Hg2CdSeTe2 in I-4m2, #119, Sb-on-Te substitution (Sb_Te), 1 in 10
functional: HSE06
calculated largest spacing between adjacent energy levels near the Fermi level: 0.238 eV
calculated E_gap (HOMO-LUMO): 0.000 eV

Cu2Pd5Sb in Fmmm, #69
functional: HSE06
DOS near EF (about ±0.4 eV): 0.302 states/eV per atom

Ru4YP12 in Im-3, #204
functional: SevenNet-l3i5 (machine-learned potential)
formation energy: -0.68 eV/atom

(11-20) Al3Ga2As2Sb3 surface in R3m, #160, 8.4 Å film
functional: PBEsol
surface energy per unit area: 0.57 J m⁻²

beta-Ga2Se3 in Cc, #9, Bi-on-Se substitution (Bi_Se) (site 2 of 3), 1 in 30
functional: mBEEF
remark: doubtful: it includes the strain energy of another functional's geometry
energy of substitution: 1.96 eV

(11-20) Al2AuAgO4 surface in P-6m2, #187, 5.8 Å film
functional: PBEsol
calculated band gap: 0.64 eV

BiSrO3 in R3, #146, neutral Sr vacancy (V_Sr) (site 2 of 2), 30-atom cell
functional: rSCAN
remark: doubtful: the moment doesn't fit the electron count, so bands are partly filled on this k-mesh
net spin magnetisation per cell: 0.867 μ_B
highest spin magnetic moment among all atomic sites: 0.135 μ_B

Cu10AuAg5 in Immm, #71
functional: PBEsol+D3(BJ)
DOS near EF (about ±0.4 eV): 0.275 states/eV per atom

Mo2AsP2 in Cm, #8
functional: r2SCAN
DOS near EF (about ±0.4 eV): 0.388 states/eV per atom
mixing enthalpy with respect to C2/m Mo2P3 and C2/m Mo2As3: 7.098 meV atom⁻¹

Sn6SiO8 in I-4m2, #119
functional: ωB97X
calculated largest spacing between adjacent energy levels near the Fermi level: 6.848 eV
calculated E_gap (HOMO-LUMO): 6.848 eV

NiTiBaAs2 in I-4m2, #119
functional: HSE06
calculated band gap: 0.41 eV

(001) Zn2Fe surface in I41/amd, #141, 10.9 Å film
functional: HSEsol
calculated band gap: 0.00 eV

Co6TiTa in Cmmm, #65
functional: r2SCAN
remark: doubtful
magnetic moment per atom: 0.85 Bohr magnetons per atom

MoCrNb in Imma, #74
functional: optB88-vdW
DOS near EF (about ±0.4 eV): 1.178 states/eV per atom

Nb2Ta2Se3S3 in Pm, #6
functional: HISS+SOC
DOS near EF (about ±0.4 eV): 0.275 states/eV per atom
mixing enthalpy with respect to Pm Nb4Se3S3 and Pm Ta4Se3S3: -6.473 meV atom⁻¹

Ta5Te2 in I4/mmm, #139, 2D slab, 1 layer
functional: rev-vdW-DF2
DOS near EF (about ±0.2 eV): 0.689 states/eV per atom